Calculated properties

compound  space group  functional  result
Sc3GeSe2  Immm  r2SCAN  mean atoms-in-molecules (AIM) charge on Sc 1.62 e; mean atoms-in-molecules (AIM) charge on Ge -1.94 e; mean atoms-in-molecules (AIM) charge on Se -1.46 e
SrLa2AlN  P4/mmm  r2SCAN+rVV10  free-carrier plasma frequency 2.13 eV; r.m.s. Fermi speed 2.92 ×10⁵ m/s; λ × ρ_0 33.4 ×10⁻¹⁶ Ω m²; ħω_p,min 2.11 eV; ω_p,max 2.18 eV; ρλ product along the best axis 32.0 ×10⁻¹⁶ Ω m²
ordered Zr0.75Ti0.25Mn2  P1  r2SCAN  d ln μ/d ln V of the magnetic moment μ 1.32; bulk modulus B 80.6 GPa
Cs3LaTm2Se6 (cesium lanthanum thulium selenide)  C2/m  r2SCAN+rVV10  distance between the nearest thulium and selenium atoms 2.85 Å; distance between the nearest lanthanum and selenium atoms 3.00 Å; distance between the nearest cesium and selenium atoms 3.50 Å